DFT results

We ran r²SCAN on Pt migration by the interstitial mechanism in CaF2 (Fm-3m) (path: the lowest for long-range travel, charge 0) (remark: a rival form or path lies close; not checked against measurements) and found that its E_m(ΔV/V_0 = -1.5%, hydrostatic strain) is 0.781 eV, its E_m(ΔV/V_0 = +1.5%, hydrostatic strain) is 0.797 eV, its migration energy at +2% biaxial strain in the (001) plane for the most favorable orientation is 0.782 eV, its migration energy at -1% strain under uniaxial stress along [110], most favorable orientation is 0.843 eV and its migration energy at +1% strain under uniaxial stress along [110], most favorable orientation is 0.858 eV.

We ran PBEsol on nitrogen-vacancy-assisted migration of nitrogen-site arsenic in theta-tantalum nitride (P-6m2) (path: the lowest for long-range travel within one plane) (remark: a rival form or path lies close; a doubtful electronic state; not checked against measurements) and found that its E_m(ΔV/V_0 = -1.5%, hydrostatic strain) is 4.807 eV, its E_m(ΔV/V_0 = +1.5%, hydrostatic strain) is 4.708 eV, its diffusion barrier at -2% equibiaxial strain in the (001) plane is 4.881 eV, its diffusion barrier at +2% equibiaxial strain in the (001) plane is 4.566 eV, its migration energy at -1% strain under uniaxial stress along [100], most favorable orientation is 4.703 eV and its migration energy at +1% strain under uniaxial stress along [100], most favorable orientation is 4.689 eV.

We ran r²SCAN on Br_i diffusion in zircon-type hafnium silicate (path: the lowest for long-range travel along one line, charge +1) (remark: a rival form or path lies close; not checked against measurements) and found that its E_m(ΔV/V_0 = -1.5%, hydrostatic strain) is 0.333 eV, its E_m(ΔV/V_0 = +1.5%, hydrostatic strain) is 0.178 eV, its diffusion barrier at -2% equibiaxial strain in the (001) plane is 0.548 eV, its diffusion barrier at +2% equibiaxial strain in the (001) plane is 0.039 eV, its migration energy at -1% strain under uniaxial stress along [100], most favorable orientation is 0.240 eV and its migration energy at +1% strain under uniaxial stress along [100], most favorable orientation is 0.121 eV.

We ran r²SCAN on Mn_i diffusion in zinc blende aluminum arsenide (path: the lowest for long-range travel, charge +2) (remark: not checked against measurements) and found that its E_m(ΔV/V_0 = -1.5%, hydrostatic strain) is 0.934 eV, its E_m(ΔV/V_0 = +1.5%, hydrostatic strain) is 0.880 eV, its migration energy at -2% biaxial strain in the (001) plane for the most favorable orientation is 0.938 eV, its migration energy at +2% biaxial strain in the (001) plane for the most favorable orientation is 0.863 eV, its migration energy at -1% strain under uniaxial stress along [110], most favorable orientation is 0.906 eV and its migration energy at +1% strain under uniaxial stress along [110], most favorable orientation is 0.889 eV.

When tin-vacancy-assisted migration of tin-site germanium in rutile tin dioxide (P4_2/mnm) (path: the lowest for long-range travel, charge -4) is calculated with r²SCAN (remark: depends on the cell's size; a rival form or path lies close; not checked against measurements), the E_m(ΔV/V_0 = -1.5%, hydrostatic strain) is 2.901 eV, the E_m(ΔV/V_0 = +1.5%, hydrostatic strain) is 2.484 eV, the diffusion barrier at -2% equibiaxial strain in the (001) plane is 3.139 eV, the diffusion barrier at +2% equibiaxial strain in the (001) plane is 2.221 eV, the migration energy at -1% strain under uniaxial stress along [100], most favorable orientation is 2.724 eV and the migration energy at +1% strain under uniaxial stress along [100], most favorable orientation is 2.635 eV.

We ran RPBE on Zr migration by the vacancy mechanism in Ni (Fm-3m) (path: the lowest for long-range travel, on Ni's site, paired with a vacancy of Ni) (remark: this method missed its lab check) and found that its E_m(ΔV/V_0 = -1.5%, hydrostatic strain) is 1.216 eV, its E_m(ΔV/V_0 = +1.5%, hydrostatic strain) is 1.132 eV, its migration energy at -2% biaxial strain in the (111) plane for the most favorable orientation is 1.271 eV, its migration energy at +2% biaxial strain in the (111) plane for the most favorable orientation is 1.124 eV, its migration energy at -1% strain under uniaxial stress along [100], most favorable orientation is 1.135 eV and its migration energy at +1% strain under uniaxial stress along [100], most favorable orientation is 1.127 eV.

When tantalum-vacancy-assisted migration of tantalum-site indium in body-centered cubic tantalum (path: the lowest for long-range travel) is calculated with PBEsol (remark: a rival form or path lies close; a doubtful electronic state; this method missed its lab check), the E_m(ΔV/V_0 = -1.5%, hydrostatic strain) is 0.954 eV, the E_m(ΔV/V_0 = +1.5%, hydrostatic strain) is 0.945 eV, the migration energy at -2% biaxial strain in the (110) plane for the most favorable orientation is 0.876 eV, the migration energy at +2% biaxial strain in the (110) plane for the most favorable orientation is 0.820 eV, the migration energy at -1% strain under uniaxial stress along [100], most favorable orientation is 0.941 eV and the migration energy at +1% strain under uniaxial stress along [100], most favorable orientation is 0.934 eV.

We ran r²SCAN on indium-vacancy-assisted migration of indium-site iron in zinc blende indium phosphide (path: the lowest for long-range travel, charge -3) (remark: a rival form or path lies close; this method missed its lab check) and found that its E_m(ΔV/V_0 = -1.5%, hydrostatic strain) is 1.520 eV, its E_m(ΔV/V_0 = +1.5%, hydrostatic strain) is 1.517 eV, its migration energy at -2% biaxial strain in the (001) plane for the most favorable orientation is 1.380 eV, its migration energy at +2% biaxial strain in the (001) plane for the most favorable orientation is 1.401 eV, its migration energy at -1% strain under uniaxial stress along [110], most favorable orientation is 1.470 eV and its migration energy at +1% strain under uniaxial stress along [110], most favorable orientation is 1.486 eV.